Simulation summary

The (N_O + V_Ga) complex in beta-Ga2O3 (charge +3, spin 1/2, on the Ga site with 4 O at a mean 1.84 Å and the O site with 3 Ga at a mean 1.91 Å, about Cs symmetry, nucleus: N with 3 O at 1.32 to 1.33 Å, part of the defect and with the most spin) was studied in HSE06, where its isotropic hyperfine parameter A_iso of ¹⁴N equals 124 MHz, its axial part b of the ¹⁴N hyperfine interaction (A∥ = a_iso + 2b) equals 31.4 MHz, its CQ(¹⁴N) equals -5.31 MHz, its asymmetry parameter of the electric-field-gradient (EFG) tensor equals 0.00, its integrated spin magnetization in the atom's Voronoi volume equals 0.491 electrons and its local s-channel spin population (PAW-sphere projection) equals 0.043 electrons.
Within HSE06 + Boltzmann transport with a constant mean free path, fluorite-type CoSi2 (relaxed using the r2SCAN functional) (remark: the same calculation in r2SCAN missed its lab check) is found to have an ordinary RH at 295 K (low-field limit, negative if electron-like) of 2.22 ×10⁻¹⁰ m³/C.
thermal atomic layer deposition of Ru on Ru(0001) from RuOF4 and H2, with RuOF4 dosed first (doses: 10 Pa for 2 s then 100 Pa for 10 s, with 5 s purges) was studied in a mean-field microkinetic model on r2SCAN+rVV10//rev-vdW-DF2 (worse than guessing on published processes) (remark: this model missed its lab check; no growth of Ru, with solid RuO2 favoured; that may be false, as this functional puts deposition too far uphill), where its net growth per cycle (GPC) of Ru at 100 °C equals 0.00 atoms/nm².
Within HSE06, Si-doped tetragonal Hf0.5Zr0.5O2 (P42/nmc) with 18.8% of the cation sites substituted (zero pressure, one Hf13Zr13Si6O64 SQS) (remark: the same calculation in r2SCAN+rVV10 missed its lab check; the tetragonal cell is distorted, and is tetragonal only on average; the cell is held, and may deform if free) is found to have an average low-frequency dielectric constant at constant strain of 23.7, a lowest principal static dielectric constant at constant strain of 18.3, an intermediate principal value of the clamped static dielectric tensor of 21.6 and a largest principal static dielectric constant at fixed strain of 31.2.
Within LC-ωPBE-D3(BJ)/SMD//B3LYP-D4, the aqueous cleavage of the Si-C bond of SiF3-CH3 (a cluster model of a low-k organosilicate) by F⁻ (no further explicit waters, etchant at 1 mol/L, associative path) (remark: this method missed its lab check; rough, as its top isn't a saddle; B3LYP-D4 and ωB97M-V disagree, so the saddle may be misplaced; with so few waters the separated reactants lie too high, so the etchant seems too reactive) is found to have a Gibbs free energy barrier at 25 °C (largest rise from the reactants or any preceding minimum) of 264.7 kJ/mol and a per-bond log10 TST rate (rate in s⁻¹) for 1 M etchant at T = 25 °C of -33.6.
Within PBEsol, Ba-site-substituted BaZrO3 in the perovskite structure (2 Ca per 8 f.u.) (Pmm2 structure, single quasi-random cell, no applied stress, pseudo-cubic axes a, b, c from shortest to longest) (remark: not checked against measurements; the perovskite cell's tilts and polarity may come from its cation order; the cell is polar, so this may be a frozen ferroelectric's response; includes local shifts around the defects) is found to have an ionic contribution to the polarization based on formal charges of 7.4 μC/cm².
Within PBEsol, Al at the Σ13 (320)[001] symmetric tilt grain boundary in fcc Cu (0.69 nm² per solute atom) (remark: the same calculation in r2SCAN missed its lab check) is found to have a lowest segregation energy, referenced to a substitutional site in bulk Cu (negative values favour segregation) of -0.24 eV.
Within DD-PBE0 on r2SCAN geometries, an extra Tl atom in OSG (SiCOH) in which one quarter of the bridges are CH2 (in charge state +1, EF = (E_VBM + E_CBM)/2, averaged over the most favourable site per cell) (remark: not checked against measurements; the glass is a bond-switching model) is found to have a solution energy (atomic Tl reference) of -1.56 eV.
Within rev-vdW-DF2, Ir(CO)3 adsorbed on Si-terminated IrSi(011) (axes b < a < c) (remark: this method missed its lab check) is found to have a formation energy relative to Ir(s), CH4(g), H2O(g) and H2(g) of 3.83 eV.
One Cl2 molecule in amorphous SiO2 of low density (at one cell's bottleneck, in a ring of 9 Si and 9 O atoms, centred 2.82 Å from the nearest atom of the undisturbed glass, closest contact Cl to O 2.96 Å, at the transition state) was studied in r2SCAN+rVV10 (remark: the glass is a bond-switching model), where its q_Bader(molecule) equals 0.02 e, its length of the intramolecular bond (r_intra) equals 1.980 Å, its largest shift in position of a host atom equals 0.26 Å and its energy cost of deforming the glass equals 0.12 eV.
perovskite-type BaTiO3 ((001) film clamped to the lattice of SrMoO3, space group Cm, pseudocubic axes a ≤ b) was studied in LDA (remark: the same calculation in r2SCAN+rVV10 missed its lab check; the cell is polar, so this may be a frozen ferroelectric's response; r2SCAN+rVV10 missed a lab check of how strain shifts anatase's soft mode), where its ω_soft (E ∥ a) equals 72 1/cm, its soft-mode frequency ωs in the b direction equals 72 1/cm, its soft-mode frequency along the c axis equals 83 1/cm, its Δε_soft/ε_ion along a equals 0.58, its proportion of the ionic dielectric response along b arising from the soft phonon equals 0.58 and its soft-mode fraction of the ionic dielectric constant along c equals 0.12.
The (Se_Si + Se_Si) complex in Si (charge 0, atom: Se with 3 Si at 2.41 to 2.42 Å, part of the defect) was studied in r2SCAN ΔSCF (remark: such values missed their lab check, which had only other elements; one k-point can split like atoms by about 0.3 eV; less sure, as charge may have moved towards the hole), where its Se 3d core-level shift with respect to Se_Si in the 0 charge state equals -0.58 eV and its final-state contribution to the Se 3d core-level shift relative to Se on the Si site in charge state 0 equals 0.07 eV.